Calculations on chalcopyrite BeSiAs2 (temperature: 300, mass of: Be, mass: 69.7) with Boltzmann equation in the hybrid HSE06, with Be's mass set to 69.7 yield a mean lattice thermal conductivity at 300 K by the Boltzmann equation in HSE06, with one element's mass changed of 46.24 W/(m K), a lattice thermal conductivity in its best direction at 300 K by the Boltzmann equation in HSE06, with one element's mass changed of 46.88 W/(m K), a lattice thermal conductivity in its worst direction at 300 K by the Boltzmann equation in HSE06, with one element's mass changed of 44.97 W/(m K), a ratio of the best direction's lattice thermal conductivity to the worst's at 300 K by the Boltzmann equation in HSE06, with one element's mass changed of 1.04, a mean lattice thermal conductivity with one isotope of each element at 300 K by the Boltzmann equation in HSE06, with one element's mass changed of 46.42 W/(m K) and a mean width of the phonons, as a share of their frequency, at 300 K by the Boltzmann equation in HSE06, with one element's mass changed of 0.30 %.
With Boltzmann equation in the hybrid HSE06, with Sr's mass set to 137.3, we obtain for tetragonal SrCu2O2 in I41/amd, tetragonal (temperature: 300, mass of: Sr, mass: 137.3) a mean lattice thermal conductivity at 300 K by the Boltzmann equation in HSE06, with one element's mass changed of 1.92 W/(m K), a lattice thermal conductivity in its best direction at 300 K by the Boltzmann equation in HSE06, with one element's mass changed of 1.94 W/(m K), a lattice thermal conductivity in its worst direction at 300 K by the Boltzmann equation in HSE06, with one element's mass changed of 1.91 W/(m K), a ratio of the best direction's lattice thermal conductivity to the worst's at 300 K by the Boltzmann equation in HSE06, with one element's mass changed of 1.02, a mean lattice thermal conductivity with one isotope of each element at 300 K by the Boltzmann equation in HSE06, with one element's mass changed of 1.92 W/(m K) and a mean width of the phonons, as a share of their frequency, at 300 K by the Boltzmann equation in HSE06, with one element's mass changed of 7.58 %.
With Boltzmann equation in the hybrid HSE06, with Cr's mass set to 300, we obtain for orthorhombic CrVO4 in Cmcm (temperature: 300, grain: 50, mass of: Cr, mass: 300.0) (remark: without scattering by spins) a mean lattice thermal conductivity at 300 K by the Boltzmann equation in HSE06, with one element's mass changed of 25.40 W/(m K), a lattice thermal conductivity in its best direction at 300 K by the Boltzmann equation in HSE06, with one element's mass changed of 28.78 W/(m K), a lattice thermal conductivity in its worst direction at 300 K by the Boltzmann equation in HSE06, with one element's mass changed of 22.32 W/(m K), a ratio of the best direction's lattice thermal conductivity to the worst's at 300 K by the Boltzmann equation in HSE06, with one element's mass changed of 1.29, a mean lattice thermal conductivity with one isotope of each element at 300 K by the Boltzmann equation in HSE06, with one element's mass changed of 25.92 W/(m K) and a lattice thermal conductivity along a at 300 K by the Boltzmann equation in HSE06, with one element's mass changed of 25.11 W/(m K).
Calculations on chalcopyrite-type BeSiP2 (temperature: 300, mass of: Be, mass: 28.0) with Boltzmann equation in the hybrid HSE06, with Be's mass set to 28 yield a mean lattice thermal conductivity at 300 K by the Boltzmann equation in HSE06, with one element's mass changed of 94.20 W/(m K), a lattice thermal conductivity in its best direction at 300 K by the Boltzmann equation in HSE06, with one element's mass changed of 95.40 W/(m K), a lattice thermal conductivity in its worst direction at 300 K by the Boltzmann equation in HSE06, with one element's mass changed of 93.59 W/(m K), a ratio of the best direction's lattice thermal conductivity to the worst's at 300 K by the Boltzmann equation in HSE06, with one element's mass changed of 1.02, a mean lattice thermal conductivity with one isotope of each element at 300 K by the Boltzmann equation in HSE06, with one element's mass changed of 94.95 W/(m K) and a mean width of the phonons, as a share of their frequency, at 300 K by the Boltzmann equation in HSE06, with one element's mass changed of 0.28 %.
Calculations on arsenopyrite-type FeAsTe (temperature: 300, mass of: Fe, mass: 101.1) with Boltzmann equation in the hybrid HSE06, with Fe's mass set to 101.1 yield a mean lattice thermal conductivity at 300 K by the Boltzmann equation in HSE06, with one element's mass changed of 23.47 W/(m K), a lattice thermal conductivity in its best direction at 300 K by the Boltzmann equation in HSE06, with one element's mass changed of 25.29 W/(m K), a lattice thermal conductivity in its worst direction at 300 K by the Boltzmann equation in HSE06, with one element's mass changed of 20.92 W/(m K), a ratio of the best direction's lattice thermal conductivity to the worst's at 300 K by the Boltzmann equation in HSE06, with one element's mass changed of 1.21, a mean lattice thermal conductivity with one isotope of each element at 300 K by the Boltzmann equation in HSE06, with one element's mass changed of 25.32 W/(m K) and a mean width of the phonons, as a share of their frequency, at 300 K by the Boltzmann equation in HSE06, with one element's mass changed of 0.19 %.
With Boltzmann equation in the hybrid HSE06, with Ru's mass set to 238, we obtain for tetragonal RuIn3 in P42/mnm, tetragonal (temperature: 300, mass of: Ru, mass: 238.0) a mean lattice thermal conductivity at 300 K by the Boltzmann equation in HSE06, with one element's mass changed of 3.69 W/(m K), a lattice thermal conductivity in its best direction at 300 K by the Boltzmann equation in HSE06, with one element's mass changed of 3.95 W/(m K), a lattice thermal conductivity in its worst direction at 300 K by the Boltzmann equation in HSE06, with one element's mass changed of 3.16 W/(m K), a ratio of the best direction's lattice thermal conductivity to the worst's at 300 K by the Boltzmann equation in HSE06, with one element's mass changed of 1.25, a mean lattice thermal conductivity with one isotope of each element at 300 K by the Boltzmann equation in HSE06, with one element's mass changed of 3.72 W/(m K) and a mean width of the phonons, as a share of their frequency, at 300 K by the Boltzmann equation in HSE06, with one element's mass changed of 1.18 %.
Calculations on spinel Ni2GeO4 (temperature: 300, mass of: Ge, mass: 28.1) with Boltzmann equation in the hybrid HSE06, with Ge's mass set to 28.1 (remark: without scattering by spins) yield a mean lattice thermal conductivity at 300 K by the Boltzmann equation in HSE06, with one element's mass changed of 30.52 W/(m K), a lattice thermal conductivity in its best direction at 300 K by the Boltzmann equation in HSE06, with one element's mass changed of 30.52 W/(m K), a lattice thermal conductivity in its worst direction at 300 K by the Boltzmann equation in HSE06, with one element's mass changed of 30.52 W/(m K), a ratio of the best direction's lattice thermal conductivity to the worst's at 300 K by the Boltzmann equation in HSE06, with one element's mass changed of 1.00, a mean lattice thermal conductivity with one isotope of each element at 300 K by the Boltzmann equation in HSE06, with one element's mass changed of 31.30 W/(m K) and a lattice thermal conductivity along a at 300 K by the Boltzmann equation in HSE06, with one element's mass changed of 30.52 W/(m K).
Calculations on post-perovskite CaPtO3 (temperature: 300, mass of: Ca, mass: 87.6) with Boltzmann equation in the hybrid HSE06, with Ca's mass set to 87.6 yield a mean lattice thermal conductivity at 300 K by the Boltzmann equation in HSE06, with one element's mass changed of 25.24 W/(m K), a lattice thermal conductivity in its best direction at 300 K by the Boltzmann equation in HSE06, with one element's mass changed of 44.27 W/(m K), a lattice thermal conductivity in its worst direction at 300 K by the Boltzmann equation in HSE06, with one element's mass changed of 10.63 W/(m K), a ratio of the best direction's lattice thermal conductivity to the worst's at 300 K by the Boltzmann equation in HSE06, with one element's mass changed of 4.17, a mean lattice thermal conductivity with one isotope of each element at 300 K by the Boltzmann equation in HSE06, with one element's mass changed of 26.23 W/(m K) and a mean width of the phonons, as a share of their frequency, at 300 K by the Boltzmann equation in HSE06, with one element's mass changed of 0.72 %.